Calculated properties

r2SCAN run on NaSr2RuO6 (space group P21/c, No. 14) finished: lattice constant a = 5.648 Å, lattice constant b = 5.852 Å, lattice constant c = 9.815 Å
HSE06 run on BaBi2O6 (space group Fddd, No. 70), (010) slab, 4.0 Å film finished: electron affinity = 4.8 eV
HSE06 run on Sc2Co3Al, (10-10) slab, about 9 Å thick (on the ordered crystal's own axes), with Ir for the outermost Co finished: density of states within about 0.2 eV of the Fermi level = 0.373 states/eV per atom, spin polarisation near the Fermi level = 26.24 %, largest spin moment on one atom = 1.816 μB
v2-sregTM run on Ru2PtGa3 (space group P4/mmm, No. 123), (101) slab, 8.6 Å film finished: work function = 4.1 eV
MS-PBEl run on Ti2Co, (001) slab, about 10 Å thick ({100} on the underlying cubic axes), with Nb for the outermost Ti (remark: doubtful) finished: work function = 4.2 eV
HSE06 run on LiRhS2 (space group P-3m1, No. 164), (10-10) slab, 9.3 Å film finished: electron affinity = 5.2 eV
PET-MAD-S 1.6 (machine-learned potential) run on RbBe4As2P (space group C2/m) finished: volume = 17 Å³ per atom
r2SCAN run on CoNi2Si6 (space group C2/m) finished: energy of formation = -0.4 eV per atom
HSE06 run on Be2HgZnS4 (space group Cm, No. 8) finished: calculated smallest direct gap = 2.819 eV, hole mass (harmonic mean over directions) = 0.559 m_e
HSE06 run on Pb4SnTe5 (space group I4/mmm), (110) surface, 9.6 Å film finished: surface energy = 0.2 J/m²
PBEsol run on HfZrCN (space group I-4m2), (100) surface, 11.5 Å film finished: surface energy = 1.7 J/m²
r2SCAN run on FeIrPt6 (space group I4/mmm, No. 139), (100) slab, 5.8 Å film finished: work function = 5.5 eV
mBEEF run on Li2PtBr6 (space group P-31m, No. 162) (remark: doubtful: it includes the strain energy of another functional's geometry) finished: energy of formation = -1.1 eV per atom
HSE06+D3(BJ) run on ZrVTe4 (space group P2/m, No. 10), two-dimensional crystal, 2 layers finished: work function = 5.4 eV
r2SCAN run on ScPd6Sn2 (space group P-62m), (10-10) surface, 6.5 Å film finished: calculated band gap = 0.0 eV
r2SCAN+rVV10 run on Au3Cu (space group Pm-3m), Cd substituting for Cu, 1 in 8 finished: substitution energy = -0.5 eV